Simulation summary

The reaction Hf(hfac)2* + F* + Hhfac(g) → Hf(hfac)3* + HF(g) at a top Hf atom (originally bonded to 5 F and 1 O) on amorphous HfO2 with 6.7 F/nm² (1.19 nm² cell) was studied in r2SCAN+rVV10 (remark: not checked against measurements; a state may be metastable; crowded by its periodic images; one patch of a glass that a learned potential made; the surface is metastable, as it has a lower form), where its reaction energy of the ligand's uptake equals -0.03 eV.
Within PBEsol on r2SCAN geometries, the IDB* inversion domain boundary on (10-10) in gallium monoarsenide (GaAs) (P63mc) (remark: not checked against measurements) is found to have a fault energy per unit area of 198 mJ/m².
the gas-phase reaction Al(CH3)2Br → Al(CH3)2 + Br was studied in a collision-limit estimate on PBE0-D3(BJ) with Lindemann falloff (remark: not checked against measurements), where its log10 of the upper limit to the rate constant in s⁻¹ at 300 °C in 100 Pa of N2 equals -23.2.
Within rev-vdW-DF2, the reaction CH2C(C)C(CH3)CO* → CHC(C)C(CH3)CO* + H* on Ru(10-15) (remark: this method missed its lab check; the barrier may be far too high, as the path may not begin at the reactant's lowest pose) is found to have a forward activation barrier from the adsorbed reactant of 0.94 eV.
Within HSE06 on r2SCAN+rVV10 geometries, perovskite CaTiO3 with 5 Hf for Ti in 8 formula units (one quasi-random cell, stress-free) (remark: not checked against measurements) is found to have a relative energy ΔE referenced to 0.375 perovskite CaTiO3 and 0.625 perovskite CaHfO3 of 62.1 meV per formula unit.
An interstitial Na atom (Na_i) in β-trisilicon tetranitride (with the pure elements as reservoirs) was studied in r2SCAN with HSE06 band edges (remark: a lower state may be missing; not checked against measurements), where its formation energy (EF = Eg/2) equals 0.21 eV and its thermodynamically stable charge state at EF = E_VBM + Eg/2 equals 1 e.
the transition state in the aqueous cleavage of the Al-O bond of Al(OH)2(H2O)-OSi(OH)3 (a cluster model of a silicate of Al) by water (helped by NH3) (3 further explicit waters, etchant at 1 mol/L, hydrolysis; at this point: Al-O breaks) was studied in ωB97M-V/SMD//B3LYP-D4, where its Wiberg bond order between the central Al and the leaving O equals 0.14, its central Al atomic charge (IAO) equals 1.50 e and its charge of the departing O atom in the intrinsic atomic orbital basis equals -1.03 e.
The reaction [C2H3O2]* + MoCl5 → Cl* + [C2H3O2]MoCl4* at a full inhibitor layer of acetic acid (bound by AcOH + OH* → C2H3O2* + H2O; 4.1 per nm²), less one molecule per cell, on amorphous TiO2 with 4.1 OH per nm² (1.46 nm² cell, gas at 10 Pa) was studied in transition-state theory on rev-vdW-DF2//r2SCAN+rVV10 (remark: not checked against measurements; an unconfirmed saddle; one patch of a glass that a learned potential made; other bonds change too; with estimated vibrations), where its log10 k_fwd (k_fwd in s⁻¹, adsorbed reactant) at 400 °C equals 5.3.
Within ωB97M-V/SMD//B3LYP-D4 with no outer waters, the monoanion [Cu(C2H2O2S)(H2O)2]⁻ in water solution (distorted T-shaped, singlet, ligand bound by 1 thiol S; ligand, in any protonation state: thioglycolate) is found to have a HOMO energy of -7.659 eV, a LUMO energy level (E_LUMO, potentially a diffuse state) of 0.644 eV, an implicit solvation energy of -353.1 kJ/mol and a dipole moment relative to the centre of mass of 19.23 D.
Within rev-vdW-DF2 on r2SCAN+rVV10 geometries, the reaction Ta-O + H2O → Ta-OH + H-O of one molecule with one Ta-O bond in amorphous Ta2O5 (at one 1.85 Å bond picked for a low transition state, with the attacked Ta bonded to 5 O, and the leaving O to 2 Ta at an angle of 134° to the bond) (remark: not checked against measurements; a learned potential made the glass; other bonds change too; the search is unsure in glasses with a metal) is found to have a reactant complex energy with respect to the isolated molecule and the empty glass of -0.89 eV.
Within CCSD(T)//ωB97X-D3(BJ), the gas-phase ion-pair formation e⁻ + Pd(allyl)F → Pd(allyl)⁺ + F⁻ + e⁻ (remark: not checked against measurements) is found to have an Eth (thermochemical, 0 K) of 7.53 eV.
Within transition-state theory with Eckart tunneling on ωB97M-V//ωB97X-D3(BJ), the gas-phase formation of Al(C2H5)2(SiH3) and SiH3CH2CH3 from Al(C2H5)3 and Si2H6 by silylation (remark: not checked against measurements) is found to have a log10(k∞/k_coll) at 100 °C of -23.2, a log10(k∞/k_coll) at 200 °C of -19.5, a log10(k∞/k_coll) at 300 °C of -17.1 and a log10(k∞/k_coll) at 400 °C of -15.4.